Computed values

CdInSbS (space group #160), electrons in the conduction band
functional: HSE06 with spin–orbit coupling
thermopower S with 1e+18 carriers/cm³ at 300 K: -100 uV/K
thermopower S with 1e+19 carriers/cm³ at 300 K: -70 uV/K
thermopower S with 1e+20 carriers/cm³ at 300 K: -26 uV/K

InBi (space group #129), hole carriers
functional: HSE06 with spin–orbit coupling
thermopower S with 1e+18 carriers/cm³ at 300 K: 35 uV/K
thermopower S with 1e+19 carriers/cm³ at 300 K: 35 uV/K
thermopower S with 1e+20 carriers/cm³ at 300 K: 33 uV/K
thermopower S with 1e+21 carriers/cm³ at 300 K: 20 uV/K

BaTe2F10 (space group #15), hole carriers
functional: r2SCAN with spin–orbit coupling
thermopower S with 1e+18 carriers/cm³ at 300 K: 735 uV/K
thermopower S with 1e+19 carriers/cm³ at 300 K: 537 uV/K
thermopower S with 1e+20 carriers/cm³ at 300 K: 341 uV/K
thermopower S with 1e+21 carriers/cm³ at 300 K: 158 uV/K

Sb3SeS3 (space group #2), hole carriers
functional: HSE06 with spin–orbit coupling
thermopower S with 1e+18 carriers/cm³ at 300 K: -1 uV/K
thermopower S with 1e+19 carriers/cm³ at 300 K: -1 uV/K
thermopower S with 1e+20 carriers/cm³ at 300 K: -1 uV/K
thermopower S with 1e+21 carriers/cm³ at 300 K: -4 uV/K

BaSb2 (space group #11), hole carriers
functional: r2SCAN with spin–orbit coupling
remark: The undoped crystal's own electrons and holes change the coefficient by 10 μV/K or more up to 10²⁰ per cm³ at 300 K, up to 10²⁰ at 600 K and up to 10²⁰ at 900 K, and the second set's often at heavier doping and lower temperature too. Those values, of which some even have their sign reversed, hang on the overlap, and on giving electrons and holes the same relaxation time. r2SCAN can close a real gap. HSE06 gives these bands no gap
thermopower S with 1e+18 carriers/cm³ at 300 K: -23 uV/K
thermopower S with 1e+19 carriers/cm³ at 300 K: -19 uV/K
thermopower S with 1e+20 carriers/cm³ at 300 K: 25 uV/K
thermopower S with 1e+21 carriers/cm³ at 300 K: 14 uV/K

bazirite (BaZrSi3O9), electrons in the conduction band
functional: r2SCAN with spin–orbit coupling
thermopower S with 1e+18 carriers/cm³ at 300 K: -687 uV/K
thermopower S with 1e+19 carriers/cm³ at 300 K: -489 uV/K
thermopower S with 1e+20 carriers/cm³ at 300 K: -292 uV/K
thermopower S with 1e+21 carriers/cm³ at 300 K: -98 uV/K

ZnPdPt2O6 (space group Cmmm), holes
functional: r2SCAN with spin–orbit coupling
remark: The undoped crystal's own electrons and holes change the coefficient by 10 μV/K or more up to 10¹⁹ per cm³ at 900 K, and the second set's often at heavier doping and lower temperature too. Those values hang on the gap, and on giving electrons and holes the same relaxation time. r2SCAN usually makes a gap too narrow. HSE06 gives these bands a gap of 2.18 eV
thermopower S with 1e+18 carriers/cm³ at 300 K: 665 uV/K
thermopower S with 1e+19 carriers/cm³ at 300 K: 467 uV/K
thermopower S with 1e+20 carriers/cm³ at 300 K: 273 uV/K
thermopower S with 1e+21 carriers/cm³ at 300 K: 92 uV/K

CdBeS2 (space group Pmc21), electrons
functional: HSE06 with spin–orbit coupling
thermopower S with 1e+18 carriers/cm³ at 300 K: -321 uV/K
thermopower S with 1e+19 carriers/cm³ at 300 K: -142 uV/K
thermopower S with 1e+20 carriers/cm³ at 300 K: -38 uV/K

WO(P2O7) (space group #12), electrons in the conduction band
functional: r2SCAN with spin–orbit coupling
thermopower S with 1e+18 carriers/cm³ at 300 K: -660 uV/K
thermopower S with 1e+19 carriers/cm³ at 300 K: -462 uV/K
thermopower S with 1e+20 carriers/cm³ at 300 K: -271 uV/K
thermopower S with 1e+21 carriers/cm³ at 300 K: -107 uV/K

Ag2CdSnTe2Se2 (space group #42), electrons in the conduction band
functional: r2SCAN with spin–orbit coupling
remark: The undoped crystal's own electrons and holes change the coefficient by 10 μV/K or more up to 10¹⁸ per cm³ at 300 K, up to 10¹⁹ at 600 K and up to 10¹⁹ at 900 K, and the second set's often at heavier doping and lower temperature too. Those values hang on the gap, and on giving electrons and holes the same relaxation time. r2SCAN usually makes a gap too narrow. HSE06 gives these bands a gap of 0.35 eV
thermopower S with 1e+18 carriers/cm³ at 300 K: -74 uV/K
thermopower S with 1e+19 carriers/cm³ at 300 K: -62 uV/K
thermopower S with 1e+20 carriers/cm³ at 300 K: -43 uV/K

TaSb2 (space group #12), hole carriers
functional: r2SCAN with spin–orbit coupling
remark: The undoped crystal's own electrons and holes change the coefficient by 10 μV/K or more up to 10²⁰ per cm³ at 300 K, up to 10²¹ at 600 K and up to 10²¹ at 900 K, and the second set's often at heavier doping and lower temperature too. Those values, of which some even have their sign reversed, hang on the overlap, and on giving electrons and holes the same relaxation time. HSE06 gives these bands no gap
thermopower S with 1e+18 carriers/cm³ at 300 K: -12 uV/K
thermopower S with 1e+19 carriers/cm³ at 300 K: -11 uV/K
thermopower S with 1e+20 carriers/cm³ at 300 K: -4 uV/K
thermopower S with 1e+21 carriers/cm³ at 300 K: 18 uV/K

ordered Sr0.5Ca1.5Si (space group #26), hole carriers
functional: HSE06 with spin–orbit coupling
thermopower S with 1e+18 carriers/cm³ at 300 K: 478 uV/K
thermopower S with 1e+19 carriers/cm³ at 300 K: 284 uV/K
thermopower S with 1e+20 carriers/cm³ at 300 K: 122 uV/K
thermopower S with 1e+21 carriers/cm³ at 300 K: 39 uV/K

Ca2Ti7O16 (space group #148), electrons in the conduction band
functional: r2SCAN with spin–orbit coupling
remark: The electrons are so heavy that they may hop rather than move in bands, which the calculation assumes
thermopower S with 1e+18 carriers/cm³ at 300 K: -806 uV/K
thermopower S with 1e+19 carriers/cm³ at 300 K: -607 uV/K
thermopower S with 1e+20 carriers/cm³ at 300 K: -409 uV/K
thermopower S with 1e+21 carriers/cm³ at 300 K: -214 uV/K

CsCu2Br3 (space group #63), hole carriers
functional: r2SCAN with spin–orbit coupling
thermopower S with 1e+18 carriers/cm³ at 300 K: 603 uV/K
thermopower S with 1e+19 carriers/cm³ at 300 K: 406 uV/K
thermopower S with 1e+20 carriers/cm³ at 300 K: 220 uV/K
thermopower S with 1e+21 carriers/cm³ at 300 K: 77 uV/K

YSe2 (space group #14), hole carriers
functional: r2SCAN with spin–orbit coupling
remark: The undoped crystal's own electrons and holes change the coefficient by 10 μV/K or more up to 10¹⁹ per cm³ at 600 K and up to 10¹⁹ at 900 K, and the second set's often at heavier doping and lower temperature too. Those values hang on the gap, and on giving electrons and holes the same relaxation time. r2SCAN usually makes a gap too narrow. HSE06 gives these bands a gap of 0.54 eV
thermopower S with 1e+18 carriers/cm³ at 300 K: 534 uV/K
thermopower S with 1e+19 carriers/cm³ at 300 K: 342 uV/K
thermopower S with 1e+20 carriers/cm³ at 300 K: 148 uV/K
thermopower S with 1e+21 carriers/cm³ at 300 K: 20 uV/K

marcasite-type RuTe2, electrons in the conduction band
functional: r2SCAN with spin–orbit coupling
remark: The undoped crystal's own electrons and holes change the coefficient by 10 μV/K or more up to 10¹⁹ per cm³ at 600 K and up to 10¹⁹ at 900 K, and the second set's often at heavier doping and lower temperature too. Those values, of which some even have their sign reversed, hang on the gap, and on giving electrons and holes the same relaxation time. r2SCAN usually makes a gap too narrow. HSE06 gives these bands a gap of 0.97 eV
thermopower S with 1e+18 carriers/cm³ at 300 K: -508 uV/K
thermopower S with 1e+19 carriers/cm³ at 300 K: -317 uV/K
thermopower S with 1e+20 carriers/cm³ at 300 K: -163 uV/K
thermopower S with 1e+21 carriers/cm³ at 300 K: -67 uV/K